{"compound": "AlAsS2", "space_group": "#13", "method": "DFT (r2SCAN)", "cell length a [Å]": 7.929, "b lattice parameter [Å]": 3.417, "length of lattice vector c [Å]": 5.928, "density [g cm⁻³]": 3.548, "mean nearest-neighbour (NN) spacing [Å]": 2.405, "cell angle beta (conventional cell) [°]": 104.6}
{"compound": "Ta2Ru4CoNi", "space_group": "P4/mmm", "method": "LAK", "calculated band gap [eV]": 0.00}